TiNb intermetallic (I4₁/amd) by DFT-PBE => average DOS within approximately ±0.2 eV of the Fermi level 1.645 states/eV per atom
V₂CrFe intermetallic (P4/mmm) by DFT-PBE => average DOS within approximately ±0.2 eV of the Fermi level 0.617 states/eV per atom, average electron speed at the Fermi level 2.443 10⁵ m/s
CaMg2, (10-10) film, about 11 Å thick, with Ba for the outermost Ca by DFT-PBEsol => average DOS within approximately ±0.2 eV of the Fermi level 0.903 states/eV per atom
nickel silicide (NiSi), (100)-oriented film, about 10 Å thick, with Al for the outermost Si by DFT (LDA) => average DOS within approximately ±0.2 eV of the Fermi level 0.439 states/eV per atom